Simulation summary

(001)-oriented orthorhombic Ni1 P1 V1 surface (Pnma, No. 62); r²SCAN; surface formation energy: 2.15 J/m2
(010)-oriented orthorhombic Ca1 O6 Sn1 Ti2 surface (Amm2, No. 38); r²SCAN; surface formation energy: 0.99 J/m2
(11-20)-oriented rhombohedral Br6 K4 Mn1 surface (R-3c, No. 167); r²SCAN; surface formation energy: 0.16 J/m2
(103)-oriented tetragonal ordered Mg0.25Cd0.25Zn0.5Se surface (I-42m, No. 121); r²SCAN+rVV10; surface formation energy: 0.67 J/m2
BiZr2O2 (I4/mmm), (102) surface; r²SCAN+rVV10; surface formation energy: 1.29 J/m2
BaCdO2 (Pnma), (001) surface; r²SCAN; surface formation energy: 0.91 J/m2
(10-13)-oriented WZ gallium monoarsenide surface; r²SCAN; surface formation energy: 0.79 J/m2 [experiment: GaAs (zinc-blende, F-43m): surface energy = 0.86 J/m² ((110) face)]
Hg4TeSeS2 (I-42m), (001) surface; r²SCAN+rVV10; surface formation energy: 0.25 J/m2
NaSrB12 (Fm-3m), (311) surface; r²SCAN; surface formation energy: 2.14 J/m2
(101)-oriented tetragonal Al2 Hg1 S4 surface (I-4, No. 82); r²SCAN (remark: may be polar); surface formation energy: 0.52 J/m2
(001)-oriented monoclinic Cr1 K1 S4 Sn1 surface (Pm, No. 6); r²SCAN; surface formation energy: 0.26 J/m2
Ag2MnSiS4 (I-4), (001) surface; r²SCAN (remark: may be polar); surface formation energy: 0.53 J/m2
(201)-oriented orthorhombic Ta7 W5 surface (Cmmm, No. 65); r²SCAN; surface formation energy: 2.96 J/m2
(010)-oriented orthorhombic As2 Cd1 Sr2 surface (Cmc2_1, No. 36); r²SCAN; surface formation energy: 0.77 J/m2
(211)-oriented L21 PrAg2In surface; r²SCAN; surface formation energy: 1.06 J/m2
Ag2BeGeSe4 (I-4), (110) surface; r²SCAN; surface formation energy: 0.55 J/m2
AlF3 (Cmcm), (110) surface; r²SCAN; surface formation energy: 0.69 J/m2
(102)-oriented tetragonal ordered AgIn0.5Ga0.5Te2 surface (I-4, No. 82); r²SCAN+rVV10; surface formation energy: 0.43 J/m2
Li2Ta4O11 (R-3c), (10-11) surface; r²SCAN; surface formation energy: 1.19 J/m2
(10-11)-oriented trigonal As2 Ca1 O6 surface (P-31m, No. 162); r²SCAN; surface formation energy: 0.86 J/m2
(131)-oriented monoclinic S5 Sc6 Si1 surface (C2/m, No. 12); r²SCAN; surface formation energy: 0.69 J/m2
(001)-oriented tetragonal O5 Ti4 surface (I4/m, No. 87); r²SCAN; surface formation energy: 1.10 J/m2
(010)-oriented double perovskite Ca2ScNbO6 surface; r²SCAN; surface formation energy: 1.33 J/m2
(112)-oriented tetragonal In1 Th2 surface (I4/mcm, No. 140); r²SCAN; surface formation energy: 1.13 J/m2